Calculated properties

Task: estimate the PBE result for Al2 La1 Lu1 O6 in R32, no. 155 (biaxial ε∥ = +2%, (0001) plane) (remark: doubtful).
Answer: ΔE vs. the undeformed cell 11.21 meV per atom

Task: estimate the PBE result for a 2D sheet of Br1 I1 Nb1 O1 (biaxially strained in plane by +1.5%).
Answer: ΔE vs. the undeformed cell 3.228 meV per atom and average in-plane stress (tensile positive) 1.022 N/m

Q: What does PET-OMAD-S (machine-learned potential) give for Mo4 N5 Y1 in P4/mmm, no. 123 (+3% [001] uniaxial strain)?
A: The ΔE vs. the undeformed cell is 6.643 meV per atom and the applied uniaxial stress (σ > 0 for tension) is 4.114 GPa.

Q: What does PET-OMat-S (machine-learned potential) give for Co2 Ni1 Si2 V1 in P2_1/m, no. 11 (+1% [001] uniaxial strain, lateral dimensions fixed)?
A: The ΔE vs. the undeformed cell is 1.209 meV per atom and the applied uniaxial stress (σ > 0 for tension) is 3.336 GPa.

Task: estimate the PBE result for Cd2 S2 Se1 Zn1 in P3m1, no. 156 (sheared by +4.5% between the [0001] and [1-100] axes).
Answer: ΔE vs. the undeformed cell 2.664 meV per atom and shear stress σs 0.745 GPa

Q: What does r2SCAN give for C2 Ge1 Si1 in P3m1, no. 156 (biaxial ε∥ = +1%, (0001) plane)?
A: The ΔE vs. the undeformed cell is 3.821 meV per atom and the direction-averaged in-plane stress σip (positive for tension) is 5.438 GPa.

Task: estimate the PBEsol result for Ba2 Cu1 Hg1 O4 in P4/mmm, no. 123 ((100) in-plane biaxial strain of +2.4%, no out-of-plane cell relaxation) (remark: doubtful).
Answer: ΔE vs. the undeformed cell 9.167 meV per atom

Q: What does PET-OMat-S (machine-learned potential) give for Fe6 Ni1 Pd1 in P4/mmm, no. 123 (biaxial ε∥ = -3%, (001) plane)?
A: The ΔE vs. the undeformed cell is 2.365 meV per atom and the direction-averaged in-plane stress σip (positive for tension) is -0.761 GPa.

Q: What does MACE-MPA-0 (machine-learned potential) give for Co4 Nb1 Ti1 in F-43m, no. 216 ((111) in-plane biaxial strain of +3.6%, no out-of-plane cell relaxation)?
A: The ΔE vs. the undeformed cell is 41.59 meV per atom and the direction-averaged in-plane stress σip (positive for tension) is 13.42 GPa.

Task: estimate the PET-OMAD-S+D3(BJ) (machine-learned potential) result for ZrTiN2O in Cc (-3% biaxial strain in the (001) plane, other dimensions held).
Answer: ΔE vs. the undeformed cell 38.90 meV per atom and direction-averaged in-plane stress σip (positive for tension) -20.08 GPa

Task: estimate the MACE-MPA-0 (machine-learned potential) result for Cd1 Hg1 Se3 Zn1 in Imm2, no. 44 (-1.5% [100] uniaxial strain).
Answer: ΔE vs. the undeformed cell 0.885 meV per atom and applied uniaxial stress (σ > 0 for tension) -0.671 GPa

Task: estimate the non-SCC DFTB (tight binding) result for O2 Si1 in Cc, no. 9 (-4.5% [100] uniaxial strain, lateral dimensions fixed).
Answer: ΔE vs. the undeformed cell 5.603 meV per atom and applied uniaxial stress (σ > 0 for tension) -2.885 GPa

Task: estimate the PET-OMat-S (machine-learned potential) result for In2GaP3 in P3m1 (+0.75% uniaxial strain along [0001]).
Answer: ΔE vs. the undeformed cell 0.454 meV per atom and applied uniaxial stress (σ > 0 for tension) 0.825 GPa

Task: estimate the rigid-ion Morse (force field) result for tetragonal GeO2 (biaxial ε∥ = -2%, (001) plane).
Answer: ΔE vs. the undeformed cell 12.63 meV per atom and direction-averaged in-plane stress σip (positive for tension) -11.18 GPa

Q: What does PET-OMat-S+D3(BJ) (machine-learned potential) give for I2 Nb1 Se16 Ta3 in F222, no. 22 (+2% [001] uniaxial strain, lateral dimensions fixed)?
A: The ΔE vs. the undeformed cell is 1.693 meV per atom and the applied uniaxial stress (σ > 0 for tension) is 1.002 GPa.

Task: estimate the PET-OMAD-S (machine-learned potential) result for As2 O1 Sr4 in I4/mmm, no. 139 (+1.5% [110] uniaxial strain).
Answer: ΔE vs. the undeformed cell 1.501 meV per atom and applied uniaxial stress (σ > 0 for tension) 1.202 GPa

Task: estimate the vdW-DF2 result for enargite Cu3AsS4 (biaxial ε∥ = +1.5%, (001) plane).
Answer: ΔE vs. the undeformed cell 3.373 meV per atom and direction-averaged in-plane stress σip (positive for tension) 1.708 GPa

Task: estimate the CHGNet 0.3.0 (machine-learned potential) result for MnCoSn2O6 in R3 (+3% biaxial strain in the (0001) plane) (remark: not the ground state).
Answer: ΔE vs. the undeformed cell 12.06 meV per atom and direction-averaged in-plane stress σip (positive for tension) 5.476 GPa

Q: What does PBE+D3(BJ) give for zincblende ZnTe (biaxial ε∥ = +0.8%, (001) plane)?
A: The ΔE vs. the undeformed cell is 0.707 meV per atom and the direction-averaged in-plane stress σip (positive for tension) is 0.487 GPa.

Q: What does rigid-ion Morse (force field) give for theta-Al2O3 in C2/m (-1.6% uniaxial strain along [010])?
A: The ΔE vs. the undeformed cell is 2.303 meV per atom and the applied uniaxial stress (σ > 0 for tension) is -5.235 GPa.

Task: estimate the PET-OMat-S (machine-learned potential) result for Cu3 Mn1 in Pmmm, no. 47 (biaxial ε∥ = +3%, (001) plane) (remark: doubtful: it relaxed to a cell whose proportions differ from the given one's by over 8%).
Answer: ΔE vs. the undeformed cell 11.08 meV per atom and direction-averaged in-plane stress σip (positive for tension) 4.780 GPa

Q: What does GFN1-xTB (tight binding) give for 14H-SiC ((10-10) in-plane biaxial strain of +1.5%, no out-of-plane cell relaxation)?
A: The ΔE vs. the undeformed cell is 7.777 meV per atom and the direction-averaged in-plane stress σip (positive for tension) is 7.150 GPa.

Task: estimate the MACE-MPA-0 (machine-learned potential) result for a 2D sheet of O1 Zn1 (biaxially strained in plane by +1.5%).
Answer: ΔE vs. the undeformed cell 8.672 meV per atom and average in-plane stress (tensile positive) 2.151 N/m

Q: What does PBE+D3(BJ) give for Se7 Te1 W4 in Pm, no. 6 (biaxial ε∥ = +0.8%, (001) plane)?
A: The ΔE vs. the undeformed cell is 1.706 meV per atom and the direction-averaged in-plane stress σip (positive for tension) is 1.711 GPa.

Task: estimate the PET-OMat-S (machine-learned potential) result for F3 Mo1 N3 W1 in Cm, no. 8 (biaxial ε∥ = -1.2%, (100) plane).
Answer: ΔE vs. the undeformed cell 3.098 meV per atom and direction-averaged in-plane stress σip (positive for tension) -2.764 GPa

Q: What does SevenNet-l3i5 (machine-learned potential) give for C1 Hf1 N1 V1 in R3m, no. 160 (biaxial ε∥ = -1%, (0001) plane)?
A: The ΔE vs. the undeformed cell is 3.769 meV per atom and the direction-averaged in-plane stress σip (positive for tension) is -5.825 GPa.

Q: What does PET-OMat-S (machine-learned potential) give for TaNbAsP in Imm2 (+6.75% shear strain between [001] and [010])?
A: The ΔE vs. the undeformed cell is 26.42 meV per atom and the shear stress σs is 7.440 GPa.

Q: What does PBE+D3(BJ) give for InGa3TeSe3 in P3m1 (+3% biaxial strain in the (0001) plane)?
A: The ΔE vs. the undeformed cell is 11.87 meV per atom and the direction-averaged in-plane stress σip (positive for tension) is 2.284 GPa.

Q: What does MACE-MPA-0 (machine-learned potential) give for rutile MoO2 in P42/mnm (-2% uniaxial strain along [110])?
A: The ΔE vs. the undeformed cell is 4.660 meV per atom and the applied uniaxial stress (σ > 0 for tension) is -6.241 GPa.

Task: estimate the Stillinger-Weber (force field) result for Cd1 S4 Zn3 in P3m1, no. 156 ((10-10) in-plane biaxial strain of +1.5%, no out-of-plane cell relaxation).
Answer: ΔE vs. the undeformed cell 5.065 meV per atom and direction-averaged in-plane stress σip (positive for tension) 2.458 GPa

Q: What does LDA give for a 2D sheet of Bi1 I1 O1 (+3% uniaxial strain along the shortest lattice vector)?
A: The ΔE vs. the undeformed cell is 5.710 meV per atom and the σ2D (uniaxial, tensile positive) is 2.324 N/m.

Q: What does MACE-MPA-0 (machine-learned potential) give for As2 Ga3 In1 P2 in Pmm2, no. 25 (biaxial ε∥ = +1%, (001) plane)?
A: The ΔE vs. the undeformed cell is 1.343 meV per atom and the direction-averaged in-plane stress σip (positive for tension) is 0.887 GPa.